Calculated properties

Crystal; Case; Method; Remark; Result
slab model of the tetragonal Hf0.5Zr0.5O2 (100) surface (P42/nmc, free-standing, 8 cation layers); 3.6 x 3.6 x 5.2 Å reference cell for hkl, interleaved Hf and Zr planes, top and bottom surfaces each with 4 H2O adsorbed per 37 Å² cell; r2SCAN+rVV10; not checked against measurements; average charge from Bader analysis for surface H2O not attached to any cation 0.00 e
free-standing rutile (P42/mnm) TiO2(001) slab with 10 cation layers; 2×2 slab, coverage of 12 H2O per 84 Å² on each face; r2SCAN+rVV10; "not checked against measurements; some molecules are loosely bound and turn easily; sensitive to the arrangement of H"; "mean Bader charge of H2O bound to no cations (at the face with the higher vacuum level) 0.01 e; mean bond distance of H2O attached to 1 cation on the side with the higher vacuum level 2.20 Å; ⟨q_Bader⟩ for H2O coordinated by 1 cation on the higher-E_vac surface 0.01 e"
a free-standing (001) film of 6 cation layers cut from polar orthorhombic (Pca21) ZrO2; polar axis c, with 4 H2O taken up on each face and 1 × (H⁺ taken off on the positive face and H⁺ added on the negative face) per 27 Å² cell; r2SCAN+rVV10; not checked against measurements; "mean Bader charge of H2O bound to no cations (at the polarization's negative face) 0.01 e; average cation–H2O bond length for 1-fold coordinated H2O on the negative polar surface 2.30 Å; mean q_Bader of H2O bound to 1 cation (P− surface) -0.03 e"